* CuAl (C2/m), added Al atom, on the Cu sublattice, displacing the host Cu, monoclinic cell with β = 125°: r²SCAN + dilute-defect thermodynamics (remark: not checked against measurements) effective energy of formation of the defect at low temperature, stoichiometric crystal 0.88 eV
* scandium trialuminide (Al3Sc) (Pm-3m), added Sc atom, having replaced one Al by kick-out, that Al pushed off its site: RPBE + dilute-defect thermodynamics (remark: not checked against measurements; may not be converged with the cell's size) effective energy of formation of the defect at low temperature, stoichiometric crystal 4.06 eV
* Al3Lu (Pm-3m), added Lu atom, having replaced one Al by kick-out, that Al pushed off its site: r²SCAN + dilute-defect thermodynamics (remark: not checked against measurements) effective energy of formation of the defect at low temperature, stoichiometric crystal 3.99 eV
* tantalum trialuminide (Al3Ta) (I4/mmm), added Ta atom, on the Al sublattice, displacing the host Al, D0_22 type: r²SCAN + dilute-defect thermodynamics (remark: not checked against measurements; a host atom left its site as it relaxed; may not be converged with the cell's size) effective energy of formation of the defect at low temperature, stoichiometric crystal 5.48 eV
* nickel disilicide (NiSi2) (Fm-3m), added Si atom, having replaced one Ni by kick-out, that Ni pushed off its site: r²SCAN + dilute-defect thermodynamics (remark: not checked against measurements; the real crystal may never be dilute in its defects) effective energy of formation of the defect at low temperature, stoichiometric crystal 4.07 eV